First-principles data

| compound | space group | case | measured | method | remark | E_form [eV] |
|---|---|---|---|---|---|---|
| TaScO4 | Pc | neutral oxygen vacancy (VO) (site 2 of 4), 24-atom supercell, elemental reference states | - | DFT-LDA | - | 6.9 |
| face-centered cubic Ru | - | neutral carbon interstitial defect (C_i), 27-atom supercell, elemental reference states | - | DFT-LDA | - | 0.4 |
| Nb2TaCN2 | P-6m2 | neutral niobium vacancy (VNb), biaxial ε_∥ = +1.5%, (0001) plane in the ordered lattice's basis, cell size 24 atoms, μ_i at pure-element values | - | GGA-PBEsol | - | 4.3 |
| Al2In2PAs3 | R3m | neutral arsenic vacancy (VAs) (next to 4 In), 32-atom supercell, elemental reference states | - | revPBE | doubtful: it includes the strain energy of another functional's geometry | 1.5 |
| Al10MoW | P312 | neutral aluminum vacancy (VAl) (site 3 of 5), 36-atom supercell, elemental reference states | - | PET-OMAD-S (machine-learned potential) | - | 1.6 |
| Ge3N4 | I-43d | neutral nitrogen vacancy (VN), supercell of 28 atoms, under germanium-rich conditions | - | SevenNet-0 (machine-learned potential) | - | 1.7 |
| Sn5SiGe6 | P31m | neutral Ge vacancy (site 1 of 3), 36-atom cell, from the pure elements | - | revTPSS | doubtful: it includes the strain energy of another functional's geometry | 1.8 |
| diamond cubic Si | Fd-3m | neutral lattice vacancy (VSi), 32-atom supercell, elemental reference states | Si (Fd-3m): vacancy formation energy 3.6 eV (error 0.5 eV) | PW91 | doubtful: it includes the strain energy of another functional's geometry | 3.5 |
| PbSnTe2 | P4/nmm | neutral lead vacancy (VPb), 32-atom supercell, elemental reference states | - | GGA-PBEsol | - | 1.4 |
| WSSe | P-6m2 | neutral tungsten vacancy (VW) (next to 6 Se), 24-atom supercell, elemental reference states | - | PBE+D3(BJ) | - | 4.8 |
| MoN | P63/mmc | neutral N vacancy, 32-atom cell, N-rich | - | LAK | doubtful: it includes the strain energy of another functional's geometry | 1.4 |
| beta-Si3N4 | P63/m | neutral nitrogen vacancy (VN) (site 2 of 2), supercell of 42 atoms, under silicon-rich conditions | - | SevenNet-l3i5 (machine-learned potential) | - | 3.3 |
| GaTi2As3 | P-6m2 | neutral arsenic vacancy (VAs) (6-fold site), 24-atom supercell, elemental reference states | - | GGA-PBEsol | doubtful: it includes the strain energy of another functional's geometry | 3.5 |
| Al2GaSb3 | P3m1 | neutral antimony vacancy (VSb) (next to 4 Al), 24-atom supercell, elemental reference states | - | GGA-PBE | - | 3.2 |
| Ti3TaSe8 | P-3m1 | neutral titanium vacancy (VTi) (site 1 of 2), 36-atom supercell, elemental reference states | - | optB88-vdW | doubtful: it includes the strain energy of another functional's geometry | 5.4 |
| WS2 | P63/mmc | neutral sulfur vacancy (VS), supercell of 24 atoms, under sulfur-rich conditions | - | rev-vdW-DF2 | - | 3.5 |
| ZnSiN2 | R3m | neutral Cu interstitial, 28-atom cell, from the pure elements | - | DFT-LDA | doubtful: it includes the strain energy of another functional's geometry | 4.3 |
| MoTaN2 | P-6m2 | neutral tantalum antisite on the molybdenum site (TaMo), 36-atom supercell, elemental reference states | - | GGA-PBEsol | - | -2.0 |
| WN | P63/mmc | neutral W vacancy (site 2 of 2), 32-atom cell, W-rich | - | GGA-PBE | doubtful: it includes the strain energy of another functional's geometry | -1.9 |
| AlGaN2 | P3m1 | neutral gallium vacancy (VGa) (site 2 of 2), 32-atom supercell, elemental reference states | - | GGA-PBE | - | 6.9 |
| AlGa2As3 | P1 | neutral gallium antisite on the aluminum site (GaAl) (site 1 of 2), 24-atom supercell, elemental reference states | - | DFT-LDA | doubtful: it includes the strain energy of another functional's geometry | 0.3 |
| PtRu2 | Immm | neutral ruthenium antisite on the platinum site (RuPt), supercell of 27 atoms, under ruthenium-rich conditions | - | MACE-MPA-0 (machine-learned potential) | - | 0.2 |
| MgO | Fm-3m | neutral Mg vacancy, 32-atom cell, O-rich | - | AM05 | doubtful: it includes the strain energy of another functional's geometry | 3.1 |
| TiHf2CN2 | P3m1 | neutral carbon vacancy (VC), 24-atom supercell, elemental reference states | - | PET-OMat-S (machine-learned potential) | - | 1.7 |